[r²SCAN+rVV10] LiTa₂Se₄ in Pnnm: total magnetic moment per atom = 0.00 Bohr magnetons per atom
[DFT-r2SCAN] Sc₃TiN₄ in Pm3̄m: volume per atom = 10.8 Å^3/atom
[DFT-r2SCAN] Al₂SnO₄ in Ama2: volumetric mass density = 3.99 g/cm3, ΔE vs. competing phases = 82 meV per atom, cohesive energy = 5.80 eV/atom
[DFT-r2SCAN] Sc3PbS in Cmcm, (131) surface: E_surf = 1.03 J/m²
[perturbation theory (r²SCAN+U)] ilmenite-type CuVO₃ in R3̄: high-frequency dielectric constant used as input to AMSET = 11.8
[an independent-particle absorption spectrum (r²SCAN, shifted to HSE06's gap)] Ba₂Sc₂O₅ in Pbam: calculated optical absorption edge minus bandgap = 0.60 eV, optical birefringence at 589 nm = 0.021, 589 nm refractive index = 2.01
[DFT-r2SCAN] Ta2NbO7F in Cmmm: ΔH_f = -3.09 eV/atom
[Boltzmann equation in PET-MAD, on a structure that the potential relaxed and DFT didn't] SrTiB₂O₆ in R3̄, temperature: 300: MLIP-BTE ⟨κ_lat⟩ at 300 K = 4.49 W m⁻¹ K⁻¹, BTE-calculated κ_latt in the direction of easiest heat flow at 300 K (ML interatomic potential) = 5.02 W m⁻¹ K⁻¹, LTC in the most thermally resistive direction at 300 K from the phonon Boltzmann equation with MLIP force constants = 3.42 W m⁻¹ K⁻¹, lattice thermal conductivity anisotropy ratio κ_max/κ_min at 300 K (BTE, machine-learned potential) = 1.47, mean lattice contribution to the thermal conductivity at 300 K with all elements monoisotopic (Boltzmann equation, machine-learnt potential) = 4.53 W m⁻¹ K⁻¹, mean relative phonon linewidth at 300 K (BTE, machine-learning potential) = 2.57 %